compound, symmetry, system, theory, remark, result
a-InGaZnO4 (cooling rate 3 K/ps), -, "In atom (bonded to 5 O; 3.84 Å from the defect) at interstitial H (charge -1; as H on metal; nearest metals Zn at 1.7 Å, In at 1.8 Å, In at 2.8 Å, Ga at 3.3 Å and Zn at 3.5 Å)", DFT-r2SCAN, "such values missed their lab check, which had only other elements; a learned potential made the glass; usually not the lowest form at this charge", ¹¹⁵In NQCC (C_Q) -274 MHz; electric-field-gradient (EFG) asymmetry η 0.67
zinc-blende SiGe, F-43m, "iron incorporated on the silicon sublattice, an ordered alloy, net spin 4 μB at charge 0 and 5 μB at charge -1", DFT-HSE06, "the spin is unsure; such barriers missed their lab check, and real ones can be far lower", Marcus activation energy for hole capture by the defect in charge state -1 0.12 eV
interstitial F in amorphous Ga-Zn oxide (Ga:Zn = 2:1), -, "charge -1, as a fluoride ion, with F bonded to Zn at 2.04 Å, Zn at 2.09 Å, Zn at 2.27 Å, Zn at 2.39 Å", DFT-r2SCAN, a learned potential made the glass, wavenumber of the highest harmonic normal mode of the defect in a frozen host 369 cm⁻¹; Bader charge q_Bader of that F -0.81 e
single Al atom on suspended single-layer GaS with one V_S in the top face, -, -, HSE06+rVV10 on r2SCAN+rVV10 geometries, the same calculation in r2SCAN+rVV10 missed its lab check; a lower state that displaces an atom of the sheet isn't counted, "E_b at the lowest-energy site, relative to the free atom (positive = bound) 2.31 eV; energy at the most stable site relative to an adatom on the pristine sheet -1.42 eV"
beta-Si3N4, P6_3/m, "germanium incorporated on the silicon sublattice, net spin 1 μB at charge -1 and 0 μB at charge -2", DD-r2SCAN, one charge is never the lowest (negative U); it has rearranged away from the named sites; such values missed their lab check, "Franck–Condon shift d_FC in charge state -1, from the geometry of charge state -2 1.79 eV; Franck–Condon shift d_FC in charge state -2, from the geometry of charge state -1 2.89 eV"
"near-interfacial V_O defect containing 2 added H atoms, a-Al2O3 on a-InGaZnO4", -, 0.2 Å into the amorphous InGaZnO4 from interface 1, HISS, one site in one model; a lower structure may be missing; the passivant doesn't stay bonded at the defect; an unsure charge correction; its depth differs with its charge; not checked against measurements, "energy of reaction for passivation, atoms referenced to H2 molecules, Fermi energy at midgap of a-InGaZnO4 (negative = exothermic) -3.38 eV"
(001)-oriented TiO2/SiO2 superlattice in the rutile structure, -, "1 and 1 cation planes in turn, stress-free, space group Cmmm, the ideal rutile cell's axes a ≤ b, single domain at 0 K and fixed strain", r2SCAN+rVV10 with PBEsol's Born charges and ε∞, this method missed its lab check; functionals disagree over twofold along one direction; undoped rutile TiO2 comes out much too soft, directionally averaged static relative permittivity ε_r 59.3; static dielectric constant perpendicular to the layers 125; static dielectric tensor component ε_aa 26.3; static ε_r along b 26.3; c-axis static dielectric constant 125
Ti-doped tetragonal ZrO2 (P42/nmc) with 12.5% of the cation sites substituted, -, "clamped to the polar phase's (111) plane at 0% biaxial strain, in its own lowest orientation, one quasi-random Zr28Ti4O64 cell", DFT (LDA), not checked against measurements, direction-averaged optical permittivity 5.73
substitutional fluorine impurity (F_O) in amorphous In2O3, -, "at an O site originally bonded to In at 2.09 Å, In at 2.10 Å, In at 2.17 Å", DD-PBE0, a learned potential made the glass; not checked against measurements; one site in one model, "O-vacancy filling reaction energy vs. ½F2 (q_empty = 0, q_filled = +1, E_F at CBM, favorable below zero) -4.89 eV; O-vacancy filling reaction energy vs. ½F2 (q_empty = +2, q_filled = +1, E_F at CBM, favorable below zero) -4.57 eV"
gas-phase reaction NbI3 → NbI2 + I, -, -, PBE0-D3(BJ), -, Nb-I bond distance to the departing ligand in the reactant complex 2.630 angstrom; total Wiberg-Mayer bond order to the leaving ligand 1.09; relaxed force constant of the dissociating bond 160 N/m; sum of Bader atomic charges over the leaving ligand in the reactant -0.47 e; non-ZPE-corrected dissociation energy to fragments in their unrelaxed geometries 327 kJ mol⁻¹
HfB12, Fm-3m, r2SCAN structure, LAK, -, v_F (Fermi-surface average) 12.3 ×10⁵ m/s
elementary step SiClI2* → SiI2* + Cl* on Si-terminated MoSi2(10-11) (hexagonal phase), -, -, r2SCAN+rVV10//rev-vdW-DF2, not checked against measurements; the surface itself rearranges, reaction energy with each species adsorbed separately -0.79 eV